crystal  symmetry  method  result
KNdTe<sub>4</sub>  P4/nbm, #125  r2SCAN+rVV10  VB1–VB2 splitting 0.69 eV
Y<sub>2</sub>AuZn<sub>16</sub>  R3m, #160  r2SCAN  G-modulus 56.0 GPa; Young's modulus 141 GPa; Poisson ratio (ν) 0.26; ρ 7.95 g cm⁻³; bulk modulus (K) 98.3 GPa; Ranganathan–Ostoja-Starzewski anisotropy index 0.06